First-principles data

With r²SCAN, we obtain for the (121) face of Sc15Ru20In4Ga (#87) a γ_surf of 1.90 J/m^2. Calculations on the (10-11) surface of MgAl2O4 (R-3) with r²SCAN yield a γ_surf of 1.57 J/m^2. Experimentally, MgAl2O4 (spinel, Fd-3m) has a mean surface energy of 1.8 J/m² (surface enthalpy, derived indirectly, oxide melt solution calorimetry). Calculations on the (102) face of SrCu4As3 (#123) with r²SCAN yield a γ_surf of 0.47 J/m^2. Calculations on the (001) face of TaW2Si6 (#21) with r²SCAN yield a γ_surf of 2.16 J/m^2.